At the DFT-HSE06 level, a vacancy of O next to a vacancy of O in HfSiO4 [I41/amd] (charge -1, spin 1/2, about C1 symmetry, nucleus: Hf with 7 O at 2.11 to 2.28 Å, 3.49 Å from the atom with the most spin) (remark: hardly checked against measurements for such a metal; this charge is never the stable one; the orbital term is left out, and may be large; the isotropic part lacks core polarization) shows a ¹⁷⁷Hf isotropic hyperfine parameter a_iso of 43.9 MHz and a ¹⁷⁷Hf anisotropic hyperfine parameter b (A∥ = a + 2b) of 4.96 MHz.

According to DFT-HSE06, Fe_i in monoclinic hafnium oxide [P2_1/c, no. 14] (charge +3, spin 3/2, about Ci symmetry, nucleus: Hf with 7 O at 2.02 to 2.24 Å and 1 Fe at 2.59 Å, 2.59 Å from the atom with the most spin, mean of 2 alike) (remark: hardly checked against measurements for such a metal; the isotropic part lacks core polarization) has a ¹⁷⁷Hf isotropic hyperfine parameter a_iso of -2.18 MHz and a ¹⁷⁷Hf anisotropic hyperfine parameter b (A∥ = a + 2b) of -0.18 MHz.

According to PBEsol on HSE06 geometries, Ga_Hf in HfZrO4 (HZO) [Pc, no. 7] (polar orthorhombic phase, Hf and Zr in alternate (001) planes, charge -2, spin 1/2, about C1 symmetry, nucleus: Hf with 7 O at 2.01 to 2.28 Å, 3.57 Å from the atom with the most spin) (remark: this charge is never the stable one; the isotropic part lacks core polarization) has a ¹⁷⁷Hf isotropic hyperfine parameter a_iso of 1.10 MHz and a ¹⁷⁷Hf anisotropic hyperfine parameter b (A∥ = a + 2b) of 0.76 MHz.